Crystal  Symmetry  System  Functional  Remark  Result  lab value
Hg2P4SiSn  No. 82  -  DFT-r2SCAN  -  mean atomic volume 23.2 A^3/atom  -
SrB2O4  Pbcn  -  derived from the RPA on the volume (on r2SCAN's orbitals)  -  ρ_RPA 3.38 g/cm3  -
antiperovskite CFe3Sn  -  -  DFT-r2SCAN  -  shear modulus 80 GPa; modulus of elasticity in tension 203 GPa  -
(311) Fe4HfMn surface  No. 216  -  DFT-r2SCAN  -  surface energy per unit area 2.28 J m-2  -
MgO4Ti2  No. 92  double counting: fixed, bands: r2scan, kelvin: 600  r2SCAN+DMFT at 600 K with a fixed double counting, paramagnetic  -  DMFT spectral gap in the paramagnetic state 0.0 eV; DMFT local moment m_loc on long timescales 0.43 Bohr magnetons; equal-time local moment from DMFT 1.349 Bohr magnetons  -
AlGd3O6  No. 36  -  DFT-r2SCAN  the magnetic order is undecided  largest atom-resolved magnetic moment 6.86 Bohr magnetons; saturation magnetization 0.00 T; E(lowest non-FM order) − E(FM) -4 meV per magnetic atom  -
AgAlMg2Se4  No. 31  -  r2SCAN+rVV10  -  shear modulus 17 GPa; modulus of elasticity in tension 45 GPa  -
CrO5PZn  No. 15  -  DFT-HSE06  -  formation energy from the elements -2.16 eV atom⁻¹  -
TiAsTe  Immm  -  r2SCAN+rVV10, Reuss's bound at 300 K  -  r2SCAN-calculated K_Reuss at 300 K 84.9 GPa  -
Ir5Y6  No. 71  -  DFT-r2SCAN  -  magnetization M 0.00 μB per atom  -
L21 Co2GaHf  -  -  DFT-r2SCAN  -  formation energy from the elements -0.46 eV atom⁻¹  -
Co2SiO4  Imma  -  DFT-HSE06  -  calculated energy gap 3.91 eV  -
NaO4V2  No. 15  -  r2SCAN+U  -  formation energy from the elements -2.40 eV atom⁻¹  -
(11-20) Cl8Cs3Nb surface  No. 186  -  r2SCAN+rVV10  -  surface energy per unit area 0.24 J m-2  -
CsCl-type CoFe  -  -  DFT-r2SCAN  -  largest atom-resolved magnetic moment 3.09 Bohr magnetons; saturation magnetization 2.46 T; abs((N_↑ − N_↓)/(N_↑ + N_↓)) at EF 17.6 %; E(lowest non-FM order) − E(FM) 339 meV per magnetic atom  ordered moment 2.8 μB (for Fe, ordered alloy, approximate, neutron diffraction and magnetization), saturation magnetisation 2.433 T (wairauite)
HfMgO3  No. 148  -  DFT-r2SCAN  -  mean atomic volume 11.4 A^3/atom  -
AlFeMn7Ta3  No. 156  -  DFT-r2SCAN  -  mass per unit volume 10.32 g/cm3; E_compound − E_competing phases 54 meV/atom; cohesive energy of the solid 4.64 eV atom⁻¹; DOS(EF) 0.73 per eV per atom  -
H6LaNaRu  No. 216  -  DFT-r2SCAN  -  mass per unit volume 4.61 g/cm3; E_compound − E_competing phases -118 meV/atom; cohesive energy of the solid 3.41 eV atom⁻¹  -
Ge3Te4  No. 166  -  G0W0@HSE06 with spin-orbit coupling  -  signed inversion gap at the G0W0 level (negative when bands are inverted) -0.38 eV; energy margin of the topological classification (G0W0) 0.38 eV  -
CdPb3Se4  No. 166  -  r2SCAN+rVV10  -  formation energy from the elements -0.66 eV atom⁻¹  -
LiCaSb  Pnma  -  diffusion Monte Carlo on cohesion (with LDA's fixed nodes, against r2SCAN+rVV10)  -  diffusion Monte Carlo correction to the cohesive energy -0.23 eV atom⁻¹  -
Co4MnPb6  No. 8  -  DFT-r2SCAN  -  magnetization M 0.88 μB per atom  -
β-Al3Dy  No. 166  -  DFT-r2SCAN  4f moments left out  magnetization M 0.00 μB per atom  -
(101) NiScSn surface  No. 62  no spin  DFT-r2SCAN  -  E_vac − EF 3.71 eV  -